DFT results

At the r2SCAN+rVV10 level, the etch step (*O)3Si(CH3) + H2O(g) → (*O)3Si(OH) + CH4(g) (H2O replacing CH3) on α-cristobalite SiO2(101) with 4.9 single silanols per nm² (1.63 nm² cell) shows a product Si-O bond length (new bond) of 1.63 Å.